DFT-r2SCAN gives Be$_{2}$Mn$_{2}$Al$_{3}$Rh$_{5}$Se$_{16}$ [P2/m] an average volume per atom of 20.1 A^3/atom.
r²SCAN+rVV10 gives Os$_{3}$O$_{8}$Br$_{2}$ [I4/mmm] an average volume per atom of 15.9 A^3/atom.